Computed values

rSCAN predicts that the (100) surface plane of ZrSiTe (P4/nmm) (3.7 Å thick layer) (remark: doubtful: it includes the strain energy of another functional's geometry) has a γ_surf of 0.95 J/m2.
r2SCAN predicts that the (110) surface plane of CsTlClI (P4mm) (13.7 Å thick layer) (remark: doubtful: it includes the strain energy of another functional's geometry) has a γ_surf of 0.08 J/m2.
PET-MAD-S 1.6 (machine-learned potential) gives the (11-20) surface plane of BiYO3 (P3m1) (7.5 Å thick layer) a γ_surf of 0.64 J/m2.
MACE-MPA-0 (machine-learned potential) predicts that the (010) surface plane of TiVO4 (Cmmm) (13.0 Å thick layer) has a γ_surf of 0.33 J/m2.
PBE predicts that the (100) surface plane of Hf3Zr2TiN6 (C2/m) (14.2 Å thick layer) (remark: doubtful: it includes the strain energy of another functional's geometry) has a γ_surf of 2.66 J/m2.
SevenNet-0 (machine-learned potential) gives the (110) surface of Co (Fm-3m) (9.8 Å film) a γ_surf of 2.21 J/m2. Experiment gives Co (Fm-3m) a mean surface energy of 1.95 J/m² (solid-vapour, near melting point).
PET-MAD-S 1.6 (machine-learned potential) predicts that the (111) surface plane of Nb (Im-3m) (8.5 Å thick layer) has a γ_surf of 2.60 J/m2. Measurements on Nb (Im-3m) find a mean surface energy of 2.1 J/m² (high temperature, printed temperature unit doubtful).
PBEsol gives the (001) surface plane of W2Mo5 (C2/m) (5.2 Å thick layer) a γ_surf of 3.72 J/m2.
PBE predicts that the (100) surface plane of matlockite (PbFCl) (4.0 Å thick layer) has a γ_surf of 0.17 J/m2.
LDA gives the (001) surface plane of MnP-type NiSi (Pnma) (11.3 Å thick layer) a γ_surf of 2.35 J/m2.
PBEsol gives the (11-20) surface of CdZnO2 (R3m) (5.0 Å film) a γ_surf of 0.81 J/m2.
PET-OMAD-S (machine-learned potential) predicts that the (10-10) surface plane of ZrN (P6_3/mmc) (8.2 Å thick layer) has a γ_surf of 1.72 J/m2.
r2SCAN gives the (010) surface plane of HfVO4 (Cmmm) (13.2 Å thick layer) a γ_surf of 0.84 J/m2.
PET-OMAD-S (machine-learned potential) predicts that the (11-20) surface plane of GaAl2Sb3 (P3m1) (6.6 Å thick layer) has a γ_surf of 0.59 J/m2.
SevenNet-l3i5 (machine-learned potential) gives the (0001) surface plane of geikielite (MgTiO3) (4.6 Å thick layer) a γ_surf of 1.03 J/m2.
PBE gives the (11-20) surface plane of InGaAl2P4 (P3m1) (7.8 Å thick layer) (remark: doubtful: it includes the strain energy of another functional's geometry) a γ_surf of 0.67 J/m2.
PET-OMat-S (machine-learned potential) predicts that the (100) surface of TaNbN (P4/nmm) (7.9 Å film) has a γ_surf of 2.09 J/m2.
PBE predicts that the (110) surface plane of ZrTiC2 (P4/mmm) (6.8 Å thick layer) has a γ_surf of 1.52 J/m2.
SevenNet-l3i5 (machine-learned potential) gives the (001) surface plane of HfGeO4 (I4_1/a) (10.5 Å thick layer) a γ_surf of 0.89 J/m2.
PBE predicts that the (11-20) surface plane of YScAl2N4 (R-3m) (6.2 Å thick layer) (remark: doubtful: it includes the strain energy of another functional's geometry) has a γ_surf of 1.79 J/m2.
r2SCAN gives the (111) surface plane of Cs2SnI6 double perovskite (20.0 Å thick layer) (remark: doubtful: it includes the strain energy of another functional's geometry) a γ_surf of 0.06 J/m2.
PBE predicts that the (11-20) surface plane of InGaAs2 (R3m) (8.4 Å thick layer) has a γ_surf of 0.44 J/m2.
PBE predicts that the (001) surface plane of Ta2TiC3 (Immm) (4.7 Å thick layer) has a γ_surf of 3.85 J/m2.
RPBE predicts that the (11-20) surface plane of In2PSb (P3m1) (4.4 Å thick layer) (remark: doubtful: it includes the strain energy of another functional's geometry) has a γ_surf of 0.22 J/m2.